DFT results

formula  case  theory  remark  length of the hop over the barrier [Å]  largest net move of an atom of the glass in the hop over the barrier [Å]  barrier of that single hop from its shallower side (at coarser settings) [eV]  barrier of that single hop from its deeper side (at coarser settings) [eV]
a-SiCN:H with 39 at.% H (modeled as Si36N22C28H54)  one NH3 molecule, bottleneck of a single cell, ring of 12 Si + 5 C + 7 N, center 1.38 Å from nearest unperturbed host atom, min. contact H–H 1.83 Å  r2SCAN+rVV10  the glass is a bond-switching model; a lower path may be missing  7.2  0.4  1.64  1.71
Si32C16O48H32 model of organosilicate glass (SiCOH) in which one bridge in four is CH2  one CO molecule, bottleneck of a single cell, ring of 8 Si + 2 C + 6 O, center 2.13 Å from nearest unperturbed host atom, min. contact O–H 2.21 Å  r2SCAN+rVV10  the glass is a bond-switching model  7.5  0.1  1.03  1.09